Computed values

formula, space group, system, theory, result
Hf4Ti2SiGe3, Amm2, -, DFT-PBEsol, incompressibility 147 GPa
Hf2CrN3 (001) surface, Immm, 9.2 Å film, HSE12s, magnetic moment per atom 0.59 μB/atom